Computed values

B2 rhodium aluminide (Pm-3m, cubic) was studied in DFT-PBE, where its K_0 equals 196 GPa.
Pd3 Pt1 Si4 (Pm, monoclinic) was studied in PET-OMat-S (machine-learned potential), where its K_0 equals 150 GPa.
Within PET-MAD-S 1.6 (machine-learned potential), NaBeAs (F-43m) is found to have a K_0 of 62 GPa.
PtIr3GeSi3 (Pm) was studied in PET-OMat-S (machine-learned potential), where its K_0 equals 192 GPa.
Within DFT-PBEsol, CuPt-ordered GaP0.5As0.5 (using the Al2PAs cell parameters) is found to have a K_0 of 72 GPa.
wurtzite indium bismuthide was studied in MACE-MPA-0 (machine-learned potential), where its K_0 equals 33 GPa.
Within MACE-MPA-0+D3(BJ) (machine-learned potential), As5 B6 N1 (P31m, trigonal) is found to have a K_0 of 150 GPa.
Within DFT (LDA), bcc Fe (Im-3m) is found to have a K_0 of 250 GPa. In experiments on it, the bulk modulus is 168 GPa (α, 300 K).